Simulation summary

r2SCAN run on amorphous In-Ga-Zn oxide (In:Ga:Zn = 2:3:1), O atom (bonded to 2 In, 1 Ga and 1 Zn; 3.51 Å from the defect) at interstitial H (charge +1; as a hydroxyl; nearest metals Ga at 2.6 Å, Zn at 2.6 Å, Ga at 2.6 Å, Ga at 2.9 Å and Ga at 3.3 Å) (remark: not checked against measurements; a learned potential made the glass; without the cell's charged background, about 0.2 eV higher per unit of positive charge; with the core hole its sign may differ) finished: O 1s BE shift (initial state only) vs. mean O BE of the defect-free film = 0.16 eV, change in the atom's initial-state O 1s binding energy on introducing the defect = 0.12 eV
r2SCAN run on amorphous InGaZnO4 quenched at 3 K/ps, O atom (of a hydroxyl; neighbours Zn at 2.00 Å (which has 5 O), Zn at 2.05 Å (4 O), In at 2.21 Å (5 O); H at 1.001 Å; 1.0 Å from the defect) at interstitial H (charge +1; as a hydroxyl; nearest metals Zn at 2.4 Å, Zn at 2.4 Å, In at 2.5 Å, Ga at 2.6 Å and Ga at 2.9 Å) (remark: not checked against measurements; a learned potential made the glass; includes a lasting rearrangement of the glass; without the cell's charged background, about 0.2 eV higher per unit of positive charge; with the core hole its sign may differ) finished: O 1s BE shift (initial state only) vs. mean O BE of the defect-free film = 0.83 eV, change in the atom's initial-state O 1s binding energy on introducing the defect = 0.89 eV
r2SCAN run on amorphous In-Ga-Zn-O (In:Ga:Zn = 1:1:4), O atom (bonded to 1 Ga and 3 Zn; 3.87 Å from the defect) at an O vacancy holding two H (charge +2; as one H on metal and a hydroxyl; the missing O was bonded to 2 Ga and 1 Zn; nearest metals Ga at 1.8 Å, Zn at 1.9 Å, Ga at 2.0 Å, Ga at 3.2 Å and Ga at 3.4 Å) (remark: not checked against measurements; a learned potential made the glass; without the cell's charged background, about 0.2 eV higher per unit of positive charge; with the core hole its sign may differ) finished: O 1s BE shift (initial state only) vs. mean O BE of the defect-free film = 0.73 eV, change in the atom's initial-state O 1s binding energy on introducing the defect = 0.01 eV
rev-vdW-DF2 run on CCN adsorbed on the Ir(111) surface finished: net Bader charge of the adsorbate = -0.47 e, work function shift on adsorption at 1 adsorbate per 1.03 nm² = 0.76 eV, highest harmonic wavenumber of the adsorbate = 2164 cm-1
ωB97M-V//r2SCAN+rVV10 with a CCSD(T) cluster correction run on amorphous SiO2 after drying, with exposed, strained Si and a free OH coverage of 1.4 per nm², reaction SiCl4 → SiCl3* + Cl* (opening one of the surface's Si-O bonds), simulation cell cross-section 1.45 nm² (remark: r2SCAN+rVV10 missed its lab check on barriers; one patch of a glass that a learned potential made; the slab has a lower form) finished: ΔETS (vs. separated reactants) = 0.20 eV
HSE06-D3//r2SCAN+rVV10 run on MeCHO adsorbed on Si(100)-(2×1), with one Cl on each dimer atom, coverage 0.85 per nm², reacted: its O on 1 Si, 1 of its C on 1 Si, inserted into a surface bond, and in the surface 1 Si-Si bond opened (remark: not checked against measurements; other products may be lower) finished: reactive adsorption energy from the gas (negative if exothermic) = -1.04 eV
transition-state theory on r2SCAN+rVV10 run on a-TiO2 with a surface OH coverage of 4.1 per nm², reaction Ru(chd)(CO)3 → Ru(chd)(CO)2* + CO (Ru(chd)(CO)3 = tricarbonyl(1,3-cyclohexadiene)ruthenium), at a gas pressure of 10 Pa, in a 1.46 nm² simulation cell (remark: this method missed its lab check on sticking probabilities; a lower path may exist; one patch of a glass that a learned potential made) finished: activation energy for reaction out of the adsorbed state from the Arrhenius equation at 250 °C = 1.65 eV, log₁₀ of the Arrhenius prefactor for the surface reaction starting from the adsorbed state, in s⁻¹, at 250 °C = 13.2, log10 of the first-order rate constant for reaction of the adsorbed species, in s⁻¹, at 250 °C = -2.7, log10 of the reverse rate constant in s⁻¹ at 250 °C = 8.2, log10 of the reaction probability per surface collision at 250 °C = -13.0
B3LYP-D4/C-PCM run on the second transition state in the aqueous cleavage of the Si-N bond of SiF3-NHSiH3 (a cluster model of silicon nitride) by F⁻, 1 further explicit water, etchant at 1 mol/L, associative path; at this point: Si-O forms and H transfer finished: Si–N(leaving group) distance = 1.891 Å, abs(ν_imag) = 1327 cm-1, bond-forming Si–O distance = 1.945 Å, ∠(incoming group···central atom–leaving group) = 76 °
B2GP-PLYP-D3(BJ)//ωB97X-D3(BJ) run on gas-phase dissociative electron attachment e⁻ + SnH2Ph → SnHPh + H⁻ (remark: not checked against measurements) finished: thermochemical onset at 0 K = 1.27 eV
scalar-relativistic r2SCAN run on isolated neutral Ne–Zr atom pair, Φ = V/VC, with VC the bare-nucleus Coulomb repulsion, lowest electronic state found (remark: not checked against measurements; r2SCAN's free Zr atom has a configuration that isn't the lowest in CCSD(T)) finished: screening function φ(0.8 Å) = 0.0225, screening function φ(0.9 Å) = 0.0160, screening function φ(1 Å) = 0.0116, screening function φ(1.1 Å) = 0.00852, screening function φ(1.2 Å) = 0.00622, screening function φ(1.3 Å) = 0.00448
optB88-vdW//r2SCAN+rVV10 run on clean Mo(110), reaction MoCl5 → MoCl4* + Cl* at a full inhibitor layer of butyl(dimethylamino)dimethylsilane (bound by SiMe2(nBu)(NMe2) → SiC8H20N* + ½ H2; 2.0 per nm²), simulation cell cross-section 1.54 nm² (remark: not checked against measurements; other bonds change too; the inhibitors move aside, over an unknown barrier) finished: reaction energy before product desorption, relative to the separated reactants = -5.97 eV
LAK on r2SCAN geometries run on amorphous In-Ga-Zn-O (In:Ga:Zn = 3:1:2), O atom (bonded to 2 In, 1 Ga and 1 Zn; 2.87 Å from the defect) at an O vacancy (charge +2; the missing O was bonded to 2 In and 2 Zn; nearest metals Zn at 1.9 Å, In at 2.2 Å, In at 2.3 Å, Zn at 2.5 Å and In at 3.6 Å) (remark: such values missed their lab check; a learned potential made the glass) finished: NQCC C_Q for ¹⁷O = -1.50 MHz
HSE06 run on substitutional Hf on an Ga site with added H near the amorphous Al2O3/amorphous InGa3Zn2O8 interface, within non-crystalline InGa3Zn2O8, 2.2 Å from interface no. 1 (remark: one site in one model; not checked against measurements) finished: passivation reaction energy referenced to H2 molecules, with the Fermi level at mid-gap of amorphous InGa3Zn2O8 (negative = exothermic) = -1.76 eV
r2SCAN+rVV10 run on polar o-phase (Pca21) HfO2 (110) film with 8 layers of metal ions and vacuum on both sides, bulk P ∥ c, clean slab (remark: not checked against measurements) finished: bond length averaged over cation layer 1 as counted from each of the two surfaces = 2.060 Å, bond length averaged over cation layer 2 as counted from each of the two surfaces = 2.126 Å, bond length averaged over cation layer 3 as counted from each of the two surfaces = 2.126 Å, bond length averaged over cation layer 4 as counted from each of the two surfaces = 2.131 Å
HSE06-D3(BJ)//r2SCAN+rVV10 run on hydroxylated (-111) surface of monoclinic ZrO2, with 4.5 bridging OH groups per nm², reaction C6H11O* + H2O → C6H12O + OH* at a full inhibitor layer of 3-hexyne (bound by hexyne + H* → C6H11*; 3.0 per nm²), simulation cell cross-section 1.33 nm² (remark: r2SCAN+rVV10 missed its lab check on layers' densities and losses) finished: reaction energy before product desorption, relative to the separated reactants = -0.21 eV, ΔEr for non-interacting reactants going to non-interacting products = 0.77 eV, ΔE_rxn (separated reactants → separated products, surface annealed) = 0.62 eV, desorption energy of the gaseous by-product = 0.98 eV
scalar-relativistic r2SCAN run on an isolated pair of neutral Cu and Bi atoms, lowest electronic state found finished: ε_HOMO(R = 0.35 Å) = -3.89 eV, ε_HOMO(R = 0.4 Å) = -2.91 eV, ε_HOMO(R = 0.45 Å) = -4.88 eV, ε_HOMO(R = 0.5 Å) = -4.90 eV, ε_HOMO(R = 0.6 Å) = -5.40 eV, ε_HOMO(R = 0.7 Å) = -6.22 eV